Formula & Symmetry & Method & Result \\
\hline
Sr3VN3 & Cmcm & hybrid DFT (HSE06) & calculated minimum direct band gap 2.21 eV; calculated energy gap including spin-orbit interaction 1.82 eV \\
Ni3CuGe (nickel copper germanide) & Cmcm & DFT (r2SCAN) & formation enthalpy -0.12 eV per atom \\
TiIr2Al8 & Immm & DFT (r2SCAN) & electric field gradient Vzz at Ti -3.18 ×10²¹ V/m²; quadrupole asymmetry parameter for titanium 0.80; magnitude of e²qQ/h at the Ti site 19.0 MHz; highest nuclear quadrupole resonance frequency of titanium 3.79 MHz \\
Nb6GaC4 (niobium gallium carbide) & Cmcm & DFT (r2SCAN) & niobium 4d occupation number per atom 4.0; band center ε_4d − EF of occupied Nb states -3.61 eV; gallium 4s occupation number per atom 1.1; band center ε_4s − EF of occupied Ga states -7.37 eV; gallium 4p occupation number per atom 2.3; band center ε_4p − EF of occupied Ga states -3.01 eV \\
GeHf4N2 & Cmcm & DFT (r2SCAN) & L* value 77; a* -1; CIELAB b* (+ yellow, − blue) 8; colour coordinate C* (CIELAB) 8 \\
Ca3LaS4 (calcium lanthanum sulfide) & Cmmm & DFT (r2SCAN) & lanthanum 5d occupation number per atom 2.1; lanthanum 4f occupation number per atom 0.2; band center ε_4f − EF of occupied La states -3.74 eV; sulfur 3p occupation number per atom 5.2; band center ε_3p − EF of occupied S states -4.54 eV \\
BrClCr & Cm & r²SCAN+U+rVV10 & E above hull 7 meV/atom; density 3.76 g/cm³ \\
orthorhombic CaZrO3 & Pnma & GW (G₀W₀@r²SCAN) & calculated minimum direct band gap 6.27 eV; quasiparticle weight at the valence band maximum 0.77; QP renormalization factor Z_CBM 0.82; calculated energy gap including spin-orbit interaction 6.26 eV; calculated direct band gap with SOC 6.26 eV \\
NaYRuH6 & F-43m & DFT (r2SCAN) & E(VB) − E(VB−1) 0.00 eV \\
Tutton's salt Cs2Fe(SO4)2·6H2O & - & r²SCAN+U & Weiss constant θ 0.060 K \\
NaHoSe2 (sodium holmium selenide) & R-3m & r²SCAN+rVV10 & E(VB) − E(VB−1) 0.00 eV \\
LiMg2Tl intermetallic & Fm-3m & DFT (r2SCAN) & real part of the dielectric constant at a wavelength of 633 nm 2.7; imaginary part of the dielectric constant at a wavelength of 633 nm 60 \\
C18H16ClNO & P21 & r²SCAN+rVV10 & mean Bader effective charge QB of C 0.04 e; mean Bader effective charge QB of H 0.06 e; mean Bader effective charge QB of O -0.74 e; mean Bader effective charge QB of N -0.57 e; mean Bader effective charge QB of Cl -0.26 e \\
La6NiPt2 intermetallic & P2_1/c & DFT (r2SCAN) & electric field gradient Vzz at Ni 5.75 ×10²¹ V/m²; quadrupole asymmetry parameter for nickel 0.15; magnitude of e²qQ/h at the Ni site 22.5 MHz; highest nuclear quadrupole resonance frequency of nickel 11.3 MHz \\
Y3Cu11 & Immm & DFT (r2SCAN) & volume 15.4 Å³ per atom \\
Ca2YAu & P4mm & DFT (r2SCAN) & L* value 83; a* 4; CIELAB b* (+ yellow, − blue) 8; colour coordinate C* (CIELAB) 9 \\